DFT results

At the PBEsol level, Pt substituting for Rh in IrRhZnAl (space group F-43m) (1 in 8) (remark: doubtful) shows a substitution energy of -0.24 eV. At the mBEEF level, the (010) facet of Na₂ZrSe₃ (space group C2/m) (6.0-Å-thick slab) (remark: doubtful: it includes the strain energy of another functional's geometry) shows a surface energy of 0.82 J/m2. According to SevenNet-l3i5 (machine-learned potential), a neutral interstitial C atom in Ni₃Zn₄ (space group P6₃/m) (Ni-rich limit, 28-atom supercell) has a defect formation energy of 1.90 eV. At the PBEsol+D3(BJ) level, a sheet of As (space group P-3m1) (1 layer) shows an electron affinity of 3.66 eV. At the PBEsol level, an Al substitutional on Ge (site 5 of 5) in ordered Ge₂.₅Si₁.₅C₃ (space group Cm) (1/20 substitution) (remark: doubtful: it relaxed to a cell whose proportions differ from the given one's by over 8%) shows a substitution energy of -0.33 eV. According to r2SCAN+SOC, the (10-10) surface of NbTi2C3 (space group P-3m1) (5.3 Å film) has a density of states within about 0.2 eV of the Fermi level of 0.284 states/eV per atom. According to r2SCAN, ordered Ba₀.₇₅Ca₀.₂₅ (space group P4/mmm) has a density of states within about 0.4 eV of the Fermi level of 1.465 states/eV per atom. According to TASK, a 2D sheet of MgCd₂Cl₆ (space group C2/m) (number of layers: 3) has an ionization energy of 8.54 eV. According to LDA, a N substitutional on S in Sc₂GeS (space group R3̄m) (1/7 substitution) has a density of states within about 0.4 eV of the Fermi level of 0.389 states/eV per atom. According to HSE12s, Ta₄MoSi₃C₈ (space group P3m1) has a density of states within about 0.4 eV of the Fermi level of 0.341 states/eV per atom. At the PBEsol level, ordered Mn₂CoSi₀.₇₅Ge₀.₂₅ (space group P4̄3m) (remark: doubtful: the cells may be in different spin or electronic states, so their differences needn't come from the stated change) shows an energy of mixing from Mn2CoGe and Mn2CoSi in the F-43m structure of 1.065 meV/atom. According to HSE06, the (0001) facet of D019 Ni₃In (4.2-Å-thick slab) (remark: doubtful: it includes the strain energy of another functional's geometry) has a surface energy of 1.02 J/m2.